DFT results

the study of doping limits (r²SCAN, against HSE06's band edges) predicts that chalcopyrite magnesium silicon arsenide (I-42d) has a n-type doping limit below the conduction-band bottom of 0.073 eV and a p-type doping limit above the valence-band top of 0.02 eV.